We ran PBE+D3(BJ) on a C_N center in Al3NO3 (R-3m) (sublattice concentration 1/4) and found that its largest spin moment on one atom is 0.734 μB.
When AlBi2FeO6 (R3) is calculated with PBEsol (remark: not the ground state), the largest spin moment on one atom is 3.950 μB.